{"compound": "a 4-atom Al cluster on monolayer 1T-SnS2", "system": "lowest form found, unreacted with the surface", "method": "rev-vdW-DF2", "remark": "the same calculation in r2SCAN+rVV10 missed its lab check; rests on an intact structure that is metastable against reacting with the surface; the flat form isn't level", "ΔE per atom relative to bulk metal [eV]": 0.25, "binding energy per atom relative to free atoms (positive = bound) [eV]": 3.09, "ΔE of fission into supported clusters of size 2 and 2 [eV]": 1.54}
{"compound": "AlSb", "system": "Cr interstitial defect, in the growth that favours it most, with chemical potentials relative to the elements of -0.13 eV for Cr", "method": "r2SCAN+rVV10 with HSE06 band edges", "remark": "a lower state may be missing; the defect may not keep this charge in a larger cell; an unsure finite-size correction; not checked against measurements", "charge-state +3 formation energy (E_F at the VB maximum) [eV]": 1.56}
{"compound": "amorphous indium gallium zinc oxide with an atomic ratio of In:Ga:Zn = 2:1:3", "system": "In atom (bonded to 6 O; 2.68 Å from the defect) at interstitial H (charge +1; as a hydroxyl; nearest metals In at 2.7 Å, In at 2.8 Å, Zn at 2.8 Å, Zn at 2.8 Å and Ga at 3.1 Å)", "method": "r²SCAN", "remark": "such values missed their lab check, which had only other elements; a learned potential made the glass; includes a lasting rearrangement of the glass", "¹¹⁵In NMR quadrupolar coupling parameter C_Q [MHz]": 75, "asymmetry parameter of the nuclear quadrupole interaction": 0.36}
{"compound": "homogeneous gas-phase protolytic reaction between InHCl₂ and H₂ producing InH₂Cl and HCl", "method": "transition-state theory with Eckart tunneling on ωB97M-V//ωB97X-D3(BJ)", "remark": "this method missed its lab check on rates", "log₁₀[k_∞(100 °C)/(cm³ molec⁻¹ s⁻¹)]": -29.4, "log₁₀[k_∞(200 °C)/(cm³ molec⁻¹ s⁻¹)]": -25.7, "log₁₀[k_∞(300 °C)/(cm³ molec⁻¹ s⁻¹)]": -23.2, "log₁₀[k_∞(400 °C)/(cm³ molec⁻¹ s⁻¹)]": -21.5}
{"compound": "amorphous indium gallium zinc oxide with an atomic ratio of In:Ga:Zn = 1:3:6", "system": "O atom (bonded to 2 Ga and 1 Zn; 3.80 Å from the defect) at interstitial H (charge -1; as a hydroxyl; nearest metals Zn at 2.3 Å, Zn at 2.3 Å, Zn at 2.6 Å, Zn at 2.7 Å and In at 2.8 Å)", "method": "r²SCAN", "remark": "such values missed their lab check; a learned potential made the glass; metals trap two of the electrons, and in HSE06 such forms are almost never as stable as charge +1", "C_Q (e²qQ/h) of ¹⁷O [MHz]": 5.23, "asymmetry parameter of the nuclear quadrupole interaction": 0.72}
{"compound": "Ge₄SeS₃", "space_group": "P1̄", "system": "substitutional Pt impurity at the Ge site, an ordered alloy, on the 2i site with 2 S + 1 Se neighbours at a mean 2.48 Å", "method": "DD-RSH-CAM", "remark": "a charge may not be stable; a further charge may be stable", "highest stable charge state [e]": 1}
{"compound": "rhombohedral LaAlO₃", "system": "interstitial C (Cᵢ) diffusion, path: the lowest for long-range travel, charge -2", "method": "PBEsol", "remark": "rough, as the host's stress is far from linear; a rival form or path lies close; not checked against measurements", "lowest principal value of the migration dipole tensor, P_saddle − ⟨P_ground⟩ with the ground state averaged over its orientations (positive when it dilates the lattice) [eV]": -3.6, "ΔP_2 (ΔP_1 ≤ ΔP_2 ≤ ΔP_3), principal values of the saddle-point elastic dipole minus the orientation-averaged ground-state dipole, positive = expansive [eV]": 4.5, "maximum eigenvalue of the elastic dipole difference P_saddle − ⟨P_gs⟩, with ⟨ ⟩ the average over orientations (positive = expansive) [eV]": 13.8}
{"compound": "SiH(NMe2)3 adsorbed on amorphous HfO2 with 6.7 F per nm²", "system": "coverage 0.84 per nm², intact", "method": "ωB97M-V//r2SCAN+rVV10", "remark": "not checked against measurements; one small patch, and a learned potential made the glass; the surface is metastable, as it has a lower form", "adsorption energy, defined as E(adsorbate/surface) − E(surface) − E(free adsorbate) [eV]": -2.24}
{"compound": "a-InGaO (In:Ga = 1:2)", "system": "Ga atom (with a share of the trapped electrons; neighbours O at 1.86, 1.93 and 2.01 Å; nearest metal Ga at 2.59 Å; 2.78 Å from the defect) at interstitial H (charge -1; as a hydroxyl; nearest metals Ga at 2.5 Å, In at 2.7 Å, Ga at 2.8 Å, Ga at 3.0 Å and In at 3.1 Å)", "method": "r2SCAN ΔSCF", "remark": "not checked against measurements; a learned potential made the glass; metals trap two of the electrons, and in HSE06 such forms are almost never as stable as charge +1; without the cell's charged background, about 0.2 eV higher per unit of positive charge", "Ga 2p core-level binding energy shift relative to the Ga average in the defect-free film [eV]": -0.77}
{"compound": "HfSiO₄", "space_group": "I4₁/amd", "system": "complex of a substitutional P impurity at the Si site and a substitutional Ti impurity at the Hf site, in its lowest form at each charge", "method": "HSE06", "remark": "not checked against measurements", "(1-/0) acceptor level above the valence band [eV]": 5.89, "linear pressure coefficient of ε(0/-1) − E_VBM [meV/GPa]": 43, "pressure coefficient of the (0/-1) transition level relative to the conduction band, as depth below the CBM [meV/GPa]": -18}
{"compound": "dissociative (e,2e) reaction of gas-phase NbFCl₄ leading to neutral NbCl₄ and the F⁺ ion", "method": "CCSD(T)//ωB97X-D3(BJ)", "remark": "not checked against measurements; some of this molecule's thresholds have a large triples correction", "thermochemical reaction threshold ΔE(0 K) [eV]": 21.88}
{"compound": "Ru interstitial in a-TiSi₂O₆", "system": "Fermi level at mid-gap", "method": "r²SCAN", "remark": "not checked against measurements; a learned potential made the glass; a higher charge may be more stable", "most stable charge state [e]": 2}
{"compound": "tetragonal SrTiO₃", "system": "substitutional Ag impurity at the Ti site, charge +1", "method": "r²SCAN", "remark": "such values missed their lab check; metastable, as the same atoms form a lower defect", "O 1s ΔBE (initial state, defective minus perfect crystal, 6-atom average at 2.0 Å from the defect center) [eV]": 0.68, "O 1s ΔBE (initial state, defective minus perfect crystal, 2-atom average at 4.5 Å from the defect center) [eV]": 0.14}
{"compound": "Ga₇AlAs₈", "space_group": "F4̄3m", "system": "substitutional P impurity at the Ga site, an ordered alloy, on the 4a site with 4 As neighbours at a mean 2.46 Å, with the pure elements as reservoirs", "method": "HSE06", "remark": "not checked against measurements", "ΔH_f (E_F = E_VBM + E_g/2) [eV]": 2.73, "most stable charge state with the Fermi level at midgap [e]": 1, "charge-state +2 formation energy (E_F at the VB maximum) [eV]": 1.26, "charge-state +1 formation energy (E_F at the VB maximum) [eV]": 1.99, "charge-state 0 formation energy (E_F at the VB maximum) [eV]": 3.03}
{"compound": "bare W(100)", "system": "one impact of a neutral 25 eV He atom, incident along the normal, on a line that passes 1.63 Å from W at the top and 1.06 Å from W 1.5 Å below the top, slab at 0 K", "method": "r2SCAN molecular dynamics", "remark": "the slab is thin for this impact; one trajectory, not a mean", "kinetic energy of all atoms neither sputtered nor reflected at the end of the run (382 fs) [eV]": 7.55, "ΔE_pot at end of run (382 fs) [eV]": 11.12, "heat carried away to the surrounding material via damping during the entire 382 fs simulation [eV]": 6.56}
{"compound": "reaction MoO2(acac)2* → MoO2(CH3C(O)CHC(CH2)O)(acac)* + H* on Mo(321) precovered with 5.4 CO per nm²", "system": "1.67 nm² cell, acac: acetylacetonate", "method": "r2SCAN+rVV10//rev-vdW-DF2", "remark": "the same calculation in rev-vdW-DF2 missed its lab check on clean surfaces' barriers; the surface itself rearranges; the layer rearranges into a higher form than its reference, and a lower one may exist; the clean surface was searched harder than the layer; it binds differently on the clean surface", "TS energy shift, covered minus clean surface, gas-referenced [eV]": 3.04}
{"compound": "alpha-quartz SiO2", "space_group": "P3221", "system": "Al on Si's site next to S on O's site, charge +2, spin 1/2, about C1 symmetry, nucleus: S with 1 O at 1.58 Å and 1 Si at 2.35 Å, part of the defect and with the most spin", "method": "PBEsol on HSE06 geometries", "remark": "the isotropic part lacks core polarization", "isotropic component of the sulfur-33 hyperfine interaction [MHz]": 22.1, "uniaxial hyperfine constant (A∥ − a)/2 of sulfur-33 [MHz]": 73.4}
{"compound": "an extra Li atom in amorphous W36Si14N50", "system": "relaxed from the largest voids, mean over sites", "method": "r²SCAN", "remark": "this method missed its lab check; a learned potential made the glass; single hops understate the barrier to diffusion", "lowest hopping barrier (single jump) [eV]": 1.35}
{"compound": "atomic N adsorbed on β-Si3N4(0001) with 6.0 Cl and 6.0 NH per nm²", "system": "coverage 0.67 per nm²", "method": "r2SCAN+rVV10", "remark": "not checked against measurements; at best metastable, as a reacted form is lower in r2SCAN+rVV10; a bond of the surface opens", "adsorption energy, defined as E(adsorbate/surface) − E(surface) − E(free adsorbate) [eV]": -1.03, "adsorption energy referenced to half a gas-phase N₂ molecule [eV]": 3.77}
{"compound": "formation of Ru(CH₂CHCH₂)₂(SiH₂Cl)Cl from Ru(CH₂CHCH₂)₂ and SiH₂Cl₂ by gas-phase oxidative addition", "method": "transition-state theory with Eckart tunneling on PBE0-D3(BJ)//ωB97X-D3(BJ)", "remark": "the same calculation in ωB97M-V missed its lab check on rates; overstated, as the saddle lies below the reactants; may be far slower at low pressure", "log₁₀[k_∞(100 °C)/(cm³ molec⁻¹ s⁻¹)]": -9.6, "log₁₀[k_∞(200 °C)/(cm³ molec⁻¹ s⁻¹)]": -10.4, "log₁₀[k_∞(300 °C)/(cm³ molec⁻¹ s⁻¹)]": -11.3, "log₁₀[k_∞(400 °C)/(cm³ molec⁻¹ s⁻¹)]": -11.9}
{"compound": "CdS", "space_group": "P6₃mc", "system": "wurtzite structure, in tension along [10-10], other stresses relaxed", "method": "RPBE", "remark": "not checked against measurements", "critical engineering strain ε_c at peak tensile stress [%]": 15.7}
{"compound": "bond scission of adsorbed CH₂CH₂I that gives CH₂CHI* and H* on platinum (111)", "method": "RPBE//rev-vdW-DF2", "remark": "not checked against measurements", "reaction energy with each species adsorbed separately [eV]": -0.04}
{"compound": "reaction Zr(cyclo[C(CH3)CHCCHCH])(MeCp)* → Zr(MeCp)* + cyclo[C(CH3)CHCCHCH]* on Al-terminated D023-ZrAl3(110)", "method": "harmonic transition-state theory on optB88-vdW//rev-vdW-DF2", "remark": "the same calculation in rev-vdW-DF2 missed its lab check on barriers; an adsorbate's ring lies on the surface, and has nearly left its metal; the saddle has no imaginary mode on a rigid slab; the barrier may be too low, as DFT didn't follow the whole path; DFT didn't follow the whole path", "lg(k_fwd/s⁻¹) at 200 °C": 1.8, "lg(k_fwd/s⁻¹) at 300 °C": 3.8, "lg(k_fwd/s⁻¹) at 400 °C": 5.2}
{"compound": "AlAs", "system": "substitutional Ni impurity at the Al site, neutral, 3 unpaired electrons, 1e20 defects/cm³", "method": "PBEsol (partly with r2SCAN force constants) + T-matrix and Boltzmann transport", "remark": "the same calculation in r2SCAN missed its lab check; leaves out scattering by the defect's spin or reorientation", "⟨τ_ph-def⁻¹⟩ at 0.5 THz [ns⁻¹]": 0.018, "⟨τ_ph-def⁻¹⟩ at 1 THz [ns⁻¹]": 0.30, "⟨τ_ph-def⁻¹⟩ at 1.5 THz [ns⁻¹]": 1.6, "⟨τ_ph-def⁻¹⟩ at 2 THz [ns⁻¹]": 8.3, "⟨τ_ph-def⁻¹⟩ at 3 THz [ns⁻¹]": 36, "⟨τ_ph-def⁻¹⟩ at 4 THz [ns⁻¹]": 44}